DFT results

Q: What does PET-OMat-S (machine-learned potential) give for neutral antisite P on the N sublattice (PN) in Mg3NP [#62] (40-atom cell, from the pure elements)?
A: The ΔE_f is 2.61 eV.

Q: What does WC give for a neutral Zr vacancy in Zr2TiN3 [P-3m1] (24-atom cell, from the pure elements) (remark: doubtful: it includes the strain energy of another functional's geometry)?
A: The ΔE_f is 3.58 eV.